First-principles data

crystal  case  functional  remark  supercell dipole moment change due to adsorption, positive when the positive end points to the vacuum [e Å]  zero-point correction to the adsorption energy, ΔE_ZPE [eV]  molar entropy of adsorption (harmonic) at 250 °C and 1 bar [J/(mol K)]
methylated a-SiO2 representing SiOCH, with surface densities of 2.8 nm⁻² for Si-CH3 and 1.4 nm⁻² for OH  pinacolborane adsorbed, in-plane cell area 1.45 nm²  r2SCAN+rVV10  one patch of a glass that a learned potential made; the slab may have a lower form  -0.09  0.04  -177
amorphous Si3N4 surface with 4.3 NH2 nm⁻² and 4.3 NH nm⁻²  H2O adsorbed on a full inhibitor layer of methanesulfonic acid (bound by MeSO3H + NH2* → CH3SO3* + NH3; 3.4 per nm²), in-plane cell area 1.16 nm²  r2SCAN+rVV10  one patch of a glass that a learned potential made; the slab has a lower form  0.09  0.10  -135